Simulation summary

Task: estimate the r2SCAN result for orthorhombic Zr6C2O (space group Pnnm).
Answer: reflectivity (450 nm) 40 %, reflectivity (550 nm) 41 %, reflectivity (633 nm) 48 % and reflectivity (650 nm) 49 %

Task: estimate the r2SCAN result for monoclinic BaAgAuF6 (barium silver gold fluoride) (space group C2).
Answer: shortest Au–F bond length 1.93 Å, shortest Ag–F bond length 2.15 Å and shortest Ba–F bond length 2.69 Å

Task: estimate the r2SCAN+rVV10 result for monoclinic Sr2GeSe4 (space group P21/m).
Answer: b-axis hole mass m_h,b 0.24 m_e, hole effective mass perpendicular to the bc plane 2.0 m_e and hole mass parallel to the c-axis 3.3 m_e

Task: estimate the r2SCAN result for Sc2NiAu (space group Fm-3m).
Answer: electron occupation of the 3d subshell per scandium atom 1.9, occupied Sc 3d band center relative to the Fermi level -2.30 eV, electron occupation of the 3d subshell per nickel atom 8.9, occupied Ni 3d band center relative to the Fermi level -1.80 eV, electron occupation of the 5d subshell per gold atom 9.5 and occupied Au 5d band center relative to the Fermi level -5.55 eV

Q: What does r2SCAN give for Ta2Nb3C4 (space group C2/m)?
A: The incompressibility is 263 GPa.

Task: estimate the r2SCAN result for hexagonal Sc3Ru3AlGe2 (scandium ruthenium aluminum germanide) (space group P-62m).
Answer: electron occupation of the 4s subshell per germanium atom 1.4, occupied Ge 4s band center relative to the Fermi level -8.94 eV, electron occupation of the 4p subshell per germanium atom 3.1 and occupied Ge 4p band center relative to the Fermi level -2.80 eV

Q: What does r2SCAN give for rhombohedral LiMg4PdAu2 intermetallic (space group R-3m)?
A: The bulk resistivity times mean free path along the axis where the product is largest is 17.3 ×10⁻¹⁶ Ω m².

Q: What does r2SCAN+rVV10 give for trigonal Li2TeCl6 (space group P-31m)?
A: The VB1–VB2 splitting is 1.09 eV.

Q: What does r2SCAN give for tetragonal Ti2CrAg intermetallic (space group P4/mmm)?
A: The Ti local moment is -0.59 μ_B and the Cr local moment is 2.35 μ_B.

Q: What does HSE06 give for monoclinic ordered MnI1.5Cl0.5 (space group C2/m)?
A: The calculated VBM–CBM gap is 3.44 eV.

Q: What does r2SCAN+rVV10 give for CoSe2 (space group P-3m1)?
A: The reflectivity (450 nm) is 50 %, the reflectivity (550 nm) is 47 %, the reflectivity (633 nm) is 50 % and the reflectivity (650 nm) is 49 %.

Q: What does r2SCAN give for orthorhombic VRu2Rh5 intermetallic (space group Fmm2)?
A: The CIE L* is 88, the color coordinate a* is 0.00, the b* coordinate in CIELAB colour space is -1 and the colour coordinate C* (CIELAB) is 1.

Task: estimate the GW (G0W0@r2SCAN) result for spinel ZnSc2O4.
Answer: calculated smallest direct gap 5.58 eV, quasiparticle weight at the valence band maximum 0.77, QP renormalization factor Z_CBM 0.82, calculated band gap with SOC 5.57 eV and calculated min. direct gap (incl. SOC) 5.57 eV

Q: What does r2SCAN give for rhombohedral BaCa2Pt7B2 (barium calcium platinum boride) (space group R-3m)?
A: The width of the hyperbolic frequency range is 0.00 eV and the mean ε2 over 800–2500 nm (interband only, no Drude term) is 44.

Task: estimate the HSE06 result for tetragonal C17H12F12N12 (space group I-4).
Answer: calculated smallest direct gap 6.30 eV and calculated band gap with SOC 6.28 eV

Task: estimate the r2SCAN+U+rVV10 result for RbTlCoBr4 (space group P21/m).
Answer: average net Bader charge per Rb atom 0.85 e, average net Bader charge per Tl atom 0.73 e, average net Bader charge per Co atom 1.05 e and average net Bader charge per Br atom -0.66 e

Q: What does r2SCAN give for orthorhombic ordered K0.5Li0.5US2 (space group Cmcm)?
A: The shortest Li–S bond length is 2.38 Å, the shortest U–S bond length is 2.81 Å and the shortest K–S bond length is 3.21 Å.

Task: estimate the HSE06 result for rhombohedral Rb2ScInBr6 (rubidium scandium indium bromide) (space group R-3).
Answer: calculated smallest direct gap 3.17 eV and calculated band gap with SOC 3.14 eV

Q: What does r2SCAN+rVV10 give for monoclinic Tl2HgSnI4 (thallium mercury tin iodide) (space group C2/m)?
A: The E_hull is 31 meV per atom, the atomisation energy per atom is 2.38 eV/atom, the volumetric mass density is 6.80 g cm⁻³ and the SOC-corrected formation energy is -0.477 eV/atom.

Q: What does r2SCAN+rVV10 give for triclinic C26H16N8O4 (space group P-1)?
A: The E_hull is 222 meV per atom, the atomisation energy per atom is 5.44 eV/atom and the volumetric mass density is 1.69 g cm⁻³.

Task: estimate the r2SCAN+rVV10 result for triclinic CsVSe2S (space group P-1).
Answer: magnetic moment 0.00 μB/atom

Task: estimate the r2SCAN+rVV10 result for NaInBr2 (space group Fd-3m).
Answer: E_hull 56 meV per atom, atomisation energy per atom 2.90 eV/atom and volumetric mass density 4.05 g cm⁻³

Q: What does r2SCAN give for tetragonal V5WMn4 intermetallic (space group P4/mmm)?
A: The DOS(E_F) (with SOC) is 0.45 per eV per atom and the cohesive energy with SOC is 4.54 eV/atom.

Task: estimate the r2SCAN result for cubic FeCo7 intermetallic (space group Im-3m).
Answer: magnetic polarization J 2.15 T and spin polarisation P(E_F) -69 %